[DFT (r2SCAN)] YLu2Au5 in Amm2, orthorhombic (remark: doubtful: the cell and its end members may not have kept one structure): energy of mixing from Y3Au5 and Lu3Au5 in the P-62m structure = 1.758 meV/atom